Q: What does r2SCAN give for F on S's site next to P on S's site in 2H-MoS2 (P63/mmc) (2H polytype, at the measured lattice, charge 0, atom: Mo with 1 F at 2.23 Å, 4 S at 2.37 to 2.40 Å and 1 P at 2.41 Å, 2.2 Å from the defect)?
A: The ground-state Bader charge of Mo is 1.21 e and the Bader charge difference Δq of Mo (defective minus pristine crystal) is -0.05 e.

Task: estimate the r2SCAN on r2SCAN+rVV10 geometries result for a Mo atom (bonded to 6 F) of intact adsorbed MoF6 on pristine Al(111) (at a coverage of 0.91/nm²) (remark: at best metastable, as a reacted form is lower).
Answer: ground-state Bader charge of Mo 2.48 e, final-state partial charge on Mo from Bader analysis, including the charge of the core hole 2.26 e, local spin magnetic moment on Mo in the ground state 1.68 μ_B, local spin moment ms(Mo) with the core hole present 2.39 μ_B and increase in the adsorbate's Bader electron population with the core hole (an overestimate of the charge transfer) 1.02

Q: What does r2SCAN give for Mo_Zr at the (111) CTB with a cation twin plane in N1 Zr1 (Fm-3m)?
A: The Bader charge of Mo at the site nearest the fault plane is 1.04 e, the dNN(Mo), site closest to fault plane is 2.302 Å, the QTAIM charge of Mo at a site remote from the fault is 1.12 e, the dNN(Mo) far from the fault is 2.311 Å and the relaxation volume far from the fault is -3.8 Å3.

Q: What does r2SCAN on r2SCAN+rVV10 geometries give for a Mo atom (bonded to 6 F) of intact adsorbed MoF6 on Si-terminated bare CoSi2(111) surface (outermost trilayer Si-Co-Si) (at a coverage of 0.91/nm²) (remark: partly dissociated, with a bond stretched by over 18%; at best metastable, as a reacted form is lower)?
A: The ground-state Bader charge of Mo is 2.39 e, the final-state partial charge on Mo from Bader analysis, including the charge of the core hole is 2.19 e, the local spin magnetic moment on Mo in the ground state is 1.77 μ_B, the local spin moment ms(Mo) with the core hole present is 2.32 μ_B and the increase in the adsorbate's Bader electron population with the core hole (an overestimate of the charge transfer) is 0.99.

Q: What does r2SCAN on r2SCAN+rVV10 geometries give for a Mo atom (bonded to O and 4 Cl, and to O of the surface) of intact adsorbed MoOCl4 on hydroxylated anatase TiO2(001) slab with 4.7 terminally bound OH per nm² of surface (at a coverage of 0.78/nm²) (remark: the real surface's full reconstruction is left out; less sure, as electrons probably drifted into a level that the hole pulls down)?
A: The final-state partial charge on Mo from Bader analysis, including the charge of the core hole is 2.07 e and the increase in the adsorbate's Bader electron population with the core hole (an overestimate of the charge transfer) is 0.21.

Q: What does r2SCAN on r2SCAN+rVV10 geometries give for a surface Mo atom (bonded to O and 10 Mo, and to O of the adsorbate; 1.0 Å below the adsorbate-free surface's top heavy atom) beside reacted Hf(MeCp)2Me(OMe) (split into C13H17HfO (on Mo and O) and CH3 (on Mo)) on (110) surface of molybdenum with a 2×1 superstructure of oxygen in threefold hollows at half-monolayer coverage (at a coverage of 0.55/nm²) (remark: other products may be lower)?
A: The ground-state Bader charge of Mo is 0.53 e and the final-state partial charge on Mo from Bader analysis, including the charge of the core hole is 0.09 e.

Task: estimate the r2SCAN result for the Mo_Au defect in Au (Fm-3m).
Answer: Bader charge on Mo 1.09 e, local magnetic moment on Mo 2.49 μ_B, relaxation volume 0.5 Å3 and minimum Mo-Au distance 2.89 Å

Task: estimate the r2SCAN result for an extra Mo atom in hydrogenated amorphous silicon carbonitride (SiCN:H) with 21% H (charge +1, mean over cells' lowest sites) (remark: the glass is a bond-switching model; the guest binds to a flaw of the glass in some cells).
Answer: Bader charge on the Mo atom 1.09 e and total magnetization 1 μ_B

Q: What does r2SCAN give for Mo interstitial in a-TeO2 (charge q = 0, average of all cells) (remark: a learned potential made the glass)?
A: The Bader charge of Mo in the initial state of the migration is 2.81 e, the net spin moment at the start of migration is 0.0 μ_B, the nearest-neighbour distance of Mo in the initial state of migration is 1.75 Å and the strain energy of the glass in the initial state of migration is 14.72 eV.